First-principles data

DFT (r2SCAN) predicts that tetragonal Mg₂HfV intermetallic (P4/m) has a calculated density of 5.74 g/cc, an E_hull (compound itself excluded from the hull) of 107 meV per atom, a cohesive energy per atom of 3.51 eV/atom and a Fermi-level density of states of 0.50 per eV per atom.

DFT (r2SCAN) gives Y4GeN3 (P63/mmc) a magnetic moment per atom of 0.00 μ_B/atom.

PBEsol+DMFT at 600 K, paramagnetic predicts that hexagonal chromium gallium nitride Cr₂GaN (P6₃/mmc) (double counting: following, bands: pbesol, kelvin: 600) has a DMFT gap in the paramagnetic phase of 0.0 eV, a DMFT mass enhancement of 2.02, a DMFT Sommerfeld coefficient per mole of formula units of 21.9 mJ/(mol K²), a max. long-lived local moment m_z (DMFT, PM phase) of 0.90 μ_B and a largest instantaneous local magnetic moment along one axis from DMFT of 2.19 μ_B.

DFT (r2SCAN) gives Mg3ScN3 (P31) a computed E_g (direct) of 2.64 eV.

r2SCAN, harmonic gives Y4Rh7Ge6 (Im-3m) a r2SCAN frequency of the lowest optical mode at Γ (negative values denote imaginary frequencies) of 74 cm-1, a highest Γ-point phonon frequency without LO-TO splitting (r2SCAN) of 257 cm-1, a lowest cell-doubling phonon frequency (r2SCAN, negative if imaginary) of 68 cm-1, a r²SCAN minimum phonon frequency (negative if imaginary, otherwise set to 0) of 0 cm-1, a maximum phonon frequency (r2SCAN) of 257 cm-1 and a mean vibrational frequency from the r²SCAN functional of 164 cm-1.

r2SCAN+rVV10 gives MgSb4Te4 (P-3m1) a magnetic moment per atom of 0.00 μ_B/atom.

DFT (r2SCAN) gives Cr4Co4Ga3 (I4/mmm) a computed bandgap of 0.00 eV.

r2SCAN+rVV10 gives monoclinic zirconium molybdenum oxide ZrMoO₅ (P2₁/c) a calculated density of 4.99 g/cc, an E_hull (compound itself excluded from the hull) of 15 meV per atom and a cohesive energy per atom of 6.56 eV/atom.

DFT (r2SCAN) predicts that the (100) face of monoclinic B1 Li3 O8 P2 (C2/c) has an ionisation energy of 7.49 eV.

r2SCAN+rVV10 gives triclinic yttrium ruthenium oxide YRu₂O₅ (P1̄) (spin-restricted) a calculated density of 6.80 g/cc, a cohesive energy per atom of 5.89 eV/atom and a Fermi-level density of states of 0.296 per eV per atom.

r2SCAN+D4 predicts that rhombohedral Bi2 Po1 Sb2 Se2 (R3̄m) has a formation energy per atom of -0.20 eV/atom.

r2SCAN+rVV10 gives monoclinic F4 Ga2 Te1 (P2₁) a formation energy per atom of -2.28 eV/atom.